Formula  System  Method  Remark  Reaction threshold energy from thermochemistry at 0 K [eV]
dissociative attachment process e + CHF2CF2CH2F → H⁻ + CHF2CF2CHF in the gas phase  parent molecule: 1,1,2,2,3-pentafluoropropane  PBE0-D3(BJ)//ωB97X-D3(BJ)  not checked against measurements  3.52
dissociative electron attachment to gas-phase OF yielding F⁻ and O  -  CCSD(T)//ωB97X-D3(BJ)  not checked against measurements  -1.22
the gas-phase dissociative ionization e⁻ + SiCl3(SH) → SiCl2(SH)⁺ + Cl + 2 e⁻  -  ωB97M-V//ωB97X-D3(BJ)  not checked against measurements  11.98
gas-phase dissociative electron attachment e⁻ + SiMeCl2 → SiCl2⁻ + CH3  -  r²SCAN-D4//ωB97X-D3(BJ)  not checked against measurements  0.79
the gas-phase dissociative ionization e⁻ + GeBr4 → GeBr3⁺ + Br + 2 e⁻  -  B2GP-PLYP-D3(BJ)//ωB97X-D3(BJ)  not checked against measurements  11.13
gas-phase dissociative ionization e⁻ + MoO2Cl(NEt2) → MoO2(NEt2)⁺ + Cl + 2 e⁻  -  B2GP-PLYP-D3(BJ)//ωB97X-D3(BJ)  not checked against measurements  12.01
the gas-phase ion-pair formation e⁻ + YCl3(NH3) → YCl3⁻ + NH3⁺ + e⁻  -  r²SCAN-D4//ωB97X-D3(BJ)  not checked against measurements  9.80
dissociative electron capture by gaseous GaCl2(OH) to form the GaCl2⁻ anion and neutral OH  -  PBE0-D3(BJ)//ωB97X-D3(BJ)  not checked against measurements  1.08
dissociative ionization of gas-phase InH2(NH3) by electron impact to give InH(NH3)⁺ + H + 2e⁻  -  r²SCAN-D4//ωB97X-D3(BJ)  not checked against measurements  8.55
dissociative ionization of gas-phase Si(O)HBr by electron impact to give SiHBr⁺ + O + 2e⁻  -  B2GP-PLYP-D3(BJ)//ωB97X-D3(BJ)  not checked against measurements  14.90
electron-attachment-induced fragmentation of vapor-phase GeF3I into GeF3⁻ and neutral I  -  ωB97M-V//ωB97X-D3(BJ)  not checked against measurements  -1.19
process Ru(O)H2(g) + e⁻ → Ru(O)H(g) + H⁺(g) + 2e⁻  -  ωB97M-V//ωB97X-D3(BJ)  not checked against measurements  16.20